{"formula": "Mn(AsF6)2", "sg": "I-42d", "xc": "r2SCAN+U", "abs(C_Q) for As [MHz]": 64.6, "highest zero-field quadrupole resonance frequency of the As nuclei [MHz]": 32.3}
{"formula": "Hf3Al", "sg": "P63/mmc", "xc": "DFT-r2SCAN", "abs(C_Q) for Al [MHz]": 0.254, "highest zero-field quadrupole resonance frequency of the Al nuclei [MHz]": 0.076}
{"formula": "Sc2VRu5Si2", "sg": "P4/mbm", "xc": "DFT-r2SCAN", "abs(C_Q) for V [MHz]": 0.365, "highest zero-field quadrupole resonance frequency of the V nuclei [MHz]": 0.078, "Si-site V_zz [×10²¹ V/m²]": -0.21, "silicon electric field gradient (EFG) asymmetry parameter": 0.80}
{"formula": "intermetallic TbNiIn2", "sg": "Cmcm", "xc": "DFT-r2SCAN", "abs(C_Q) for In [MHz]": 171, "highest zero-field quadrupole resonance frequency of the In nuclei [MHz]": 28.5}
{"formula": "C15H16ClCuN3O2", "sg": "P-1", "xc": "r2SCAN+rVV10", "abs(C_Q) for Cl [MHz]": 22.5, "highest zero-field quadrupole resonance frequency of the Cl nuclei [MHz]": 11.3}
{"formula": "intermetallic Sc2PdAl6", "sg": "P-3m1", "xc": "DFT-r2SCAN", "abs(C_Q) for Pd [MHz]": 21.2, "highest zero-field quadrupole resonance frequency of the Pd nuclei [MHz]": 6.36, "Al-site V_zz [×10²¹ V/m²]": -0.61, "aluminum electric field gradient (EFG) asymmetry parameter": 0.89, "abs(C_Q) for Al [MHz]": 2.17, "highest zero-field quadrupole resonance frequency of the Al nuclei [MHz]": 0.583}
{"formula": "intermetallic ScTaSn", "sg": "P4/nmm", "xc": "DFT-r2SCAN", "abs(C_Q) for Ta [MHz]": 788, "highest zero-field quadrupole resonance frequency of the Ta nuclei [MHz]": 169, "Sn-site V_zz [×10²¹ V/m²]": -3.78, "tin electric field gradient (EFG) asymmetry parameter": 0.00}
{"formula": "aluminum titanium tantalum oxide (AlTiTaO6)", "sg": "P42nm", "xc": "DFT-r2SCAN", "abs(C_Q) for Ti [MHz]": 11.0, "highest zero-field quadrupole resonance frequency of the Ti nuclei [MHz]": 2.13, "Ta-site V_zz [×10²¹ V/m²]": -16.4, "tantalum electric field gradient (EFG) asymmetry parameter": 0.66, "abs(C_Q) for Ta [MHz]": 1255, "highest zero-field quadrupole resonance frequency of the Ta nuclei [MHz]": 256}
{"formula": "gold bismuth antimonide (Au2BiSb)", "sg": "R-3m", "xc": "r2SCAN+rVV10", "abs(C_Q) for Sb [MHz]": 14.6, "highest zero-field quadrupole resonance frequency of the Sb nuclei [MHz]": 4.37}
{"formula": "intermetallic Nb6MoZn", "sg": "I4/mmm", "xc": "DFT-r2SCAN", "abs(C_Q) for Zn [MHz]": 2.51, "highest zero-field quadrupole resonance frequency of the Zn nuclei [MHz]": 0.752}
{"formula": "elpasolite Cs2NaYbCl6", "xc": "r2SCAN+rVV10", "abs(C_Q) for Na [MHz]": 0.018, "highest zero-field quadrupole resonance frequency of the Na nuclei [MHz]": 0.009, "Cl-site V_zz [×10²¹ V/m²]": 4.13, "chlorine electric field gradient (EFG) asymmetry parameter": 0.16, "abs(C_Q) for Cl [MHz]": 8.15, "highest zero-field quadrupole resonance frequency of the Cl nuclei [MHz]": 4.09}
{"formula": "PdSb", "sg": "P21/m", "xc": "DFT-r2SCAN", "abs(C_Q) for Sb [MHz]": 87.3, "highest zero-field quadrupole resonance frequency of the Sb nuclei [MHz]": 26.1}
{"formula": "Ca2VIr3", "sg": "P63/mmc", "xc": "DFT-r2SCAN", "abs(C_Q) for V [MHz]": 7.83, "highest zero-field quadrupole resonance frequency of the V nuclei [MHz]": 1.68}
{"formula": "CsRbNaP", "sg": "P-3m1", "xc": "r2SCAN+rVV10", "abs(C_Q) for Rb [MHz]": 4.44, "highest zero-field quadrupole resonance frequency of the Rb nuclei [MHz]": 2.22, "Na-site V_zz [×10²¹ V/m²]": 2.14, "sodium electric field gradient (EFG) asymmetry parameter": 0.00, "abs(C_Q) for Na [MHz]": 5.39, "highest zero-field quadrupole resonance frequency of the Na nuclei [MHz]": 2.70}
{"formula": "La4Ge2As", "sg": "I-42d", "xc": "DFT-r2SCAN", "abs(C_Q) for Ge [MHz]": 17.8, "highest zero-field quadrupole resonance frequency of the Ge nuclei [MHz]": 2.95, "As-site V_zz [×10²¹ V/m²]": 6.39, "arsenic electric field gradient (EFG) asymmetry parameter": 0.00, "abs(C_Q) for As [MHz]": 48.0, "highest zero-field quadrupole resonance frequency of the As nuclei [MHz]": 24.0}
{"formula": "cesium potassium gallium phosphide (Cs2KGaP2)", "sg": "Ibam", "xc": "r2SCAN+rVV10", "abs(C_Q) for K [MHz]": 6.14, "highest zero-field quadrupole resonance frequency of the K nuclei [MHz]": 3.20, "Ga-site V_zz [×10²¹ V/m²]": -1.15, "gallium electric field gradient (EFG) asymmetry parameter": 0.68, "abs(C_Q) for Ga [MHz]": 4.74, "highest zero-field quadrupole resonance frequency of the Ga nuclei [MHz]": 2.54}
{"formula": "ScPd2Ga", "sg": "P63/mmc", "xc": "DFT-r2SCAN", "abs(C_Q) for Pd [MHz]": 55.7, "highest zero-field quadrupole resonance frequency of the Pd nuclei [MHz]": 16.7, "Ga-site V_zz [×10²¹ V/m²]": 10.1, "gallium electric field gradient (EFG) asymmetry parameter": 0.00, "abs(C_Q) for Ga [MHz]": 41.7, "highest zero-field quadrupole resonance frequency of the Ga nuclei [MHz]": 20.8}
{"formula": "barium manganese gallium fluoride (BaMnGaF7)", "sg": "C2/c", "xc": "r2SCAN+U", "abs(C_Q) for Ga [MHz]": 9.77, "highest zero-field quadrupole resonance frequency of the Ga nuclei [MHz]": 5.08}
{"formula": "intermetallic MnCuGa", "sg": "P-62m", "xc": "DFT-r2SCAN", "abs(C_Q) for Ga [MHz]": 25.1, "highest zero-field quadrupole resonance frequency of the Ga nuclei [MHz]": 12.6}
{"formula": "Ba2Pd6ZnSn", "sg": "C2/m", "xc": "DFT-r2SCAN", "abs(C_Q) for Zn [MHz]": 28.9, "highest zero-field quadrupole resonance frequency of the Zn nuclei [MHz]": 8.62, "Sn-site V_zz [×10²¹ V/m²]": -20.5, "tin electric field gradient (EFG) asymmetry parameter": 0.04}
{"formula": "intermetallic LaScMgSn2", "sg": "I-4m2", "xc": "DFT-r2SCAN", "abs(C_Q) for Sc [MHz]": 7.91, "highest zero-field quadrupole resonance frequency of the Sc nuclei [MHz]": 1.69, "Mg-site V_zz [×10²¹ V/m²]": 0.55, "magnesium electric field gradient (EFG) asymmetry parameter": 0.00, "abs(C_Q) for Mg [MHz]": 2.67, "highest zero-field quadrupole resonance frequency of the Mg nuclei [MHz]": 0.800}
{"formula": "SrCuGa", "sg": "P213", "xc": "DFT-r2SCAN", "abs(C_Q) for Cu [MHz]": 26.1, "highest zero-field quadrupole resonance frequency of the Cu nuclei [MHz]": 13.1, "Ga-site V_zz [×10²¹ V/m²]": 8.83, "gallium electric field gradient (EFG) asymmetry parameter": 0.00, "abs(C_Q) for Ga [MHz]": 36.5, "highest zero-field quadrupole resonance frequency of the Ga nuclei [MHz]": 18.3}
{"formula": "intermetallic HfCo2Pd", "sg": "P4/mmm", "xc": "DFT-r2SCAN", "abs(C_Q) for Co [MHz]": 44.9, "highest zero-field quadrupole resonance frequency of the Co nuclei [MHz]": 9.62, "Pd-site V_zz [×10²¹ V/m²]": -7.81, "palladium electric field gradient (EFG) asymmetry parameter": 0.00, "abs(C_Q) for Pd [MHz]": 125, "highest zero-field quadrupole resonance frequency of the Pd nuclei [MHz]": 37.4}
{"formula": "intermetallic BaMgRhZn2", "sg": "P4/mmm", "xc": "DFT-r2SCAN", "abs(C_Q) for Mg [MHz]": 17.3, "highest zero-field quadrupole resonance frequency of the Mg nuclei [MHz]": 5.19, "Rh-site V_zz [×10²¹ V/m²]": 5.38, "rhodium electric field gradient (EFG) asymmetry parameter": 0.00, "Zn-site V_zz [×10²¹ V/m²]": -11.9, "zinc electric field gradient (EFG) asymmetry parameter": 0.10}